First-principles data

a-SiO2 with an OH site density of 4.1 sites/nm², triisobutylaluminium adsorbed on a full inhibitor layer of (dimethylamino)trimethylsilane (bound by SiMe3(NMe2) + H* → SiC3H9* + C2H7N; 2.8 per nm²), less one molecule per cell,, lateral cell area: 1.45 nm²; r²SCAN+rVV10 (remark: not checked against measurements; one patch of a glass that a learned potential made; the slab has a lower form); non-dissociative adsorption energy (negative if bound) -1.08 eV
a-HfO2 with chemisorbed Mo(NtBu)2(NMe2) (OH: 6.7 nm⁻², bound through O, formed from Mo(NtBu)2(NMe2)2 + O-H* with HNMe2 released), H2 adsorbed, lateral cell area: 2.39 nm²; HSE06-D3(BJ)//r²SCAN+rVV10 (remark: not checked against measurements; one patch of a glass that a learned potential made; the reference surface relaxed to a lower form); non-dissociative adsorption energy (negative if bound) -0.10 eV
hydrogen-terminated silicon (110) surface with one H atom on each topmost Si, tricarbonyl(trimethylenemethane)ruthenium adsorbed, lateral cell area: 1.25 nm²; rev-vdW-DF2//r²SCAN+rVV10 (remark: not checked against measurements); non-dissociative adsorption energy (negative if bound) -0.35 eV
bare molybdenum(110), MoO2Cl2 adsorbed on a full inhibitor layer of pinacolborane (bound by HBpin → BC6H12O2* + ½ H2; 2.6 per nm²), lateral cell area: 1.54 nm²; rev-vdW-DF2//r²SCAN+rVV10 (remark: not checked against measurements; its electronic state is in doubt; the adsorbed precursor is ionized, so this holds only at about one per cell); non-dissociative adsorption energy (negative if bound) -0.92 eV
bare TiN(100), RuO4 adsorbed on a full inhibitor layer of butyltrihydroxysilane (bound by Si(nBu)(OH)3 → SiC4H11O3* + ½ H2; 5.6 per nm²), less one molecule per cell,, 1.78 nm² cell; rev-vdW-DF2//r²SCAN+rVV10 (remark: not checked against measurements; includes a rearrangement of the surface; its electronic state is in doubt; the adsorbed precursor is ionized, so this holds only at about one per cell); non-dissociative adsorption energy (negative if bound) -1.10 eV
1 ML H(fcc)/Co(0001), tricarbonyl(trimethylenemethane)ruthenium adsorbed, lateral cell area: 0.84 nm²; RPBE//r²SCAN+rVV10 (remark: not checked against measurements); non-dissociative adsorption energy (negative if bound) 0.27 eV
amorphous Al2O3 with 7.2 OH per nm², MoO2Cl2 adsorbed on a full inhibitor layer of acetic acid (bound by AcOH + OH* → C2H3O2* + H2O; 5.4 per nm²), 1.11 nm² cell; ωB97M-V//r²SCAN+rVV10 (remark: not checked against measurements; one patch of a glass that a learned potential made; the reference layer relaxed to a lower form; the slab has a lower form); non-dissociative adsorption energy (negative if bound) -1.00 eV
bare W2N(001) isostructural with tetragonal β-Mo2N, HfCl4 adsorbed on a full inhibitor layer of (dimethylamino)trimethylsilane (bound by SiMe3(NMe2) → SiC5H14N* + ½ H2; 2.0 per nm²), less one molecule per cell,, lateral cell area: 1.46 nm²; r²SCAN+rVV10 (remark: not checked against measurements; its electronic state is in doubt; the slab has a lower form); non-dissociative adsorption energy (negative if bound) -3.76 eV
bare tungsten(110), Mo(C6H6)2 adsorbed on a full inhibitor layer of aniline (bound by aniline → C6H6N* + ½ H2; 2.7 per nm²), lateral cell area: 1.48 nm²; r²SCAN+rVV10 (remark: not checked against measurements; a structure isn't fully relaxed); non-dissociative adsorption energy (negative if bound) -0.81 eV
hydroxylated m-ZrO2(-111), bridging OH coverage 4.5 nm⁻², tricarbonyl(trimethylenemethane)ruthenium adsorbed on a full inhibitor layer of ethanol (bound by EtOH + OH* → C2H5O* + H2O; 4.5 per nm²), less one molecule per cell,, lateral cell area: 1.33 nm²; optB88-vdW//r²SCAN+rVV10 (remark: not checked against measurements); non-dissociative adsorption energy (negative if bound) -0.96 eV
bare ruthenium(0001), (cyclopentadienyl)tris(dimethylamido)hafnium adsorbed on a full inhibitor layer of 1-octanethiol (bound by OctSH → C8H17S* + ½ H2; 5.7 per nm²), lateral cell area: 1.57 nm²; optB88-vdW//r²SCAN+rVV10 (remark: not checked against measurements); non-dissociative adsorption energy (negative if bound) -0.72 eV
amorphous MoO3 with 4.1 OH per nm² (a model of molybdenum's native oxide), HfCl4 adsorbed on a full inhibitor layer of ethanol (bound by EtOH + OH* → C2H5O* + H2O; 3.4 per nm²), 1.46 nm² cell; optB88-vdW//r²SCAN+rVV10 (remark: not checked against measurements; one patch of a glass that a learned potential made); non-dissociative adsorption energy (negative if bound) -1.69 eV